HfZrTiSe6 (Cm, monoclinic) by DFT-LDA (remark: doubtful: it includes the strain energy of another functional's geometry) -> ΔE_mix vs. C2/m Zr2TiSe6 and C2/m Hf2TiSe6 0.169 meV atom⁻¹